Computed values

According to PBE, Al6CoIr5 in No. 65 (ε = +2% along [100], all other strain components zero) has a mean distance to the nearest neighbour of 2.567 Å, a shortest distance from Co to its first shell of neighbours of 2.545 Å and a longest distance from Co to its first shell of neighbours of 2.604 Å. According to rVV10, SbB5N6 in No. 187 (at the lattice parameters of AlB5N6) has a mean distance to the nearest neighbour of 1.532 Å and a mean distance from the Sb site to its 3 nearest neighbours of 1.531 Å. According to LDA, V2CuSe4 in No. 227 (at the lattice parameters of CuCr2Se4) has a mean distance to the nearest neighbour of 2.331 Å and a mean distance from the V site to its 6 nearest neighbours of 2.473 Å. At the PBEsol level, ZnPrPO in No. 166 (at the lattice parameters of GdZnPO) shows a mean distance to the nearest neighbour of 2.337 Å and a mean distance from the Pr site to its 4 nearest neighbours of 2.318 Å. At the PBEsol level, a sheet of NaBiCl4 (+4% biaxial strain in its plane) shows a mean distance to the nearest neighbour of 2.727 Å, a height between the outermost atoms of 3.011 Å, a shortest distance from Cl to its first shell of neighbours of 2.668 Å and a longest distance from Cl to its first shell of neighbours of 3.123 Å. According to PBEsol, AlNb3C2 in No. 194 (ε = -1.5% along [0001], all other strain components zero) has a mean distance to the nearest neighbour of 2.277 Å, a shortest distance from C to its first shell of neighbours of 2.156 Å and a longest distance from C to its first shell of neighbours of 2.214 Å. According to PBE, ordered Ga0.5Al0.5Bi in No. 156 (at the lattice parameters of GaAlSb2) has a mean distance to the nearest neighbour of 2.692 Å and a mean distance from the Bi site to its 4 nearest neighbours of 2.695 Å. According to PBEsol, wurtzite SiC (+1.12% shear, axes [0001] and [1-100]) has a mean distance to the nearest neighbour of 1.881 Å, a shortest distance from Si to its first shell of neighbours of 1.880 Å and a longest distance from Si to its first shell of neighbours of 1.897 Å. At the PBEsol level, CrW3O12 in No. 123 (at the lattice parameters of W3MoO12) (remark: doubtful) shows a mean distance to the nearest neighbour of 1.887 Å and a mean distance from the Cr site to its 6 nearest neighbours of 1.872 Å. At the PBE+D3(BJ) level, tetradymite-type Sb2SeTe2 in No. 166 (+0.75% shear, axes [11-20] and [0001]) shows a mean distance to the nearest neighbour of 2.984 Å, a shortest distance from Te to its first shell of neighbours of 2.983 Å and a longest distance from Te to its first shell of neighbours of 2.987 Å. According to PBEsol, CoMnEuAs2 in No. 119 (ε = +2.4% along [110], all other strain components zero) has a mean distance to the nearest neighbour of 2.474 Å, a shortest distance from Eu to its first shell of neighbours of 3.139 Å and a longest distance from Eu to its first shell of neighbours of 3.299 Å. According to PBEsol, Co6MgP4 in No. 187 (at the lattice parameters of MgRh6P4) has a mean distance to the nearest neighbour of 2.428 Å and a mean distance from the Co site to its first shell of neighbours of 2.405 Å. According to PBEsol, HfSiO4 in P-4m2 (on the lattice of HfTiO4) has a mean distance to the nearest neighbour of 1.937 Å and a mean distance from the Si site to its 4 nearest neighbours of 1.900 Å. According to r2SCAN+D3(BJ), Nb2W2Se7Te in No. 6 (+3% (001) biaxial strain, out-of-plane dimension fixed) has a mean distance to the nearest neighbour of 2.578 Å, a shortest distance from W to its first shell of neighbours of 2.534 Å and a longest distance from W to its first shell of neighbours of 2.750 Å. At the r2SCAN level, PtRu2 in No. 12 (+6.75% shear, axes [001] and [010]) shows a mean distance to the nearest neighbour of 2.593 Å, a shortest distance from Pt to its first shell of neighbours of 2.661 Å and a longest distance from Pt to its first shell of neighbours of 2.895 Å. At the PBEsol level, T′-CuLa2O4 (+1.5% shear, axes [100] and [001]) shows a mean distance to the nearest neighbour of 2.191 Å, a shortest distance from Cu to its first shell of neighbours of 1.981 Å and a longest distance from Cu to its first shell of neighbours of 1.981 Å. At the r2SCAN+D3(BJ) level, ordered InTe0.5Se0.5 in No. 187 (+4.5% (0001) biaxial strain, out-of-plane dimension fixed) shows a mean distance to the nearest neighbour of 2.785 Å, a shortest distance from Te to its first shell of neighbours of 2.860 Å and a longest distance from Te to its first shell of neighbours of 2.861 Å. According to r2SCAN, a freestanding sheet of MoTiSe2Te2 has a mean distance to the nearest neighbour of 2.591 Å, a height between the outermost atoms of 3.586 Å, a lattice constant a of 3.544 Å, a lattice constant b of 6.134 Å and a mean distance from the Mo site to its 6 nearest neighbours of 2.656 Å. At the PBE level, GaNaSi2O6 clinopyroxene (ε = +2.25% along [010], all other strain components zero) shows a mean distance to the nearest neighbour of 1.747 Å, a shortest distance from Ga to its first shell of neighbours of 1.958 Å and a longest distance from Ga to its first shell of neighbours of 2.161 Å. At the PBE level, CoTiLiNaO4 in No. 8 (+1.5% shear, axes [001] and [010]) shows a mean distance to the nearest neighbour of 2.008 Å, a shortest distance from Na to its first shell of neighbours of 2.295 Å and a longest distance from Na to its first shell of neighbours of 2.407 Å. According to PBE, GaP in F-43m (on the lattice of InP) has a mean distance to the nearest neighbour of 2.580 Å and a mean distance from the Ga site to its 4 nearest neighbours of 2.580 Å. In experiments on Fe (Im-3m), a = 2.86 Å (bcc, 298 K). According to PBEsol, bcc Fe in No. 229 has a mean distance to the nearest neighbour of 2.412 Å, a lattice constant a of 2.785 Å and a mean distance from the Fe site to its 8 nearest neighbours of 2.412 Å. According to PBEsol, HfSi3C4 in No. 156 (at the lattice parameters of TiSi3C4) has a mean distance to the nearest neighbour of 1.880 Å and a mean distance from the Hf site to its 4 nearest neighbours of 2.059 Å. According to PBE, Ti2AgLaO6 in No. 123 (+3.6% (001) biaxial strain, out-of-plane dimension fixed) has a mean distance to the nearest neighbour of 2.148 Å, a shortest distance from Ag to its first shell of neighbours of 2.851 Å and a longest distance from Ag to its first shell of neighbours of 2.950 Å.